Simulation summary

Crystal	Space group	Functional	Result
EuBa2I6	P-62m	r2SCAN+rVV10	abs(C_Q) for Eu 141 MHz; highest Eu NQR frequency 42.3 MHz
C18H38FeN14Ni	P-1	r2SCAN+rVV10	Bader partial charge averaged over Ni sites 1.14 e; Bader partial charge averaged over Fe sites 1.04 e; Bader partial charge averaged over C sites 0.49 e; Bader partial charge averaged over N sites -1.31 e; Bader partial charge averaged over H sites 0.20 e
K5Rb2O2I3	I4/mmm	r2SCAN+rVV10	Bader partial charge averaged over Rb sites 0.79 e; Bader partial charge averaged over K sites 0.78 e; Bader partial charge averaged over O sites -1.52 e; Bader partial charge averaged over I sites -0.82 e
CuEuOSe	P4/nmm	r2SCAN	ε_1 at 633 nm 5.9; imaginary part of the relative permittivity at 633 nm 1.4